Simulation summary

Within r2SCAN meta-GGA, Zr3TiSb2 [Immm] is found to have an E_form of -0.7 eV/atom.
Tl2PbPaBr8 [P2/m] was studied in r2SCAN+rVV10, where its E_form equals -1.2 eV/atom.
Within r2SCAN meta-GGA, Pb2HgNpO8 [Cmmm] is found to have an E_form of -1.5 eV/atom.
Ca2MgIn3 [Fmmm] was studied in r2SCAN meta-GGA, where its E_form equals -0.5 eV/atom.
ZrMn6GaGe5 [P-6m2] was studied in r2SCAN meta-GGA, where its E_form equals -0.3 eV/atom.
CaGa4O7 [Pmn21] was studied in r2SCAN meta-GGA, where its E_form equals -2.2 eV/atom.
Sc8O2N [P-3m1] was studied in r2SCAN meta-GGA, where its E_form equals -1.5 eV/atom.
Within r2SCAN meta-GGA, Y2Co2In [Immm] is found to have an E_form of -0.3 eV/atom.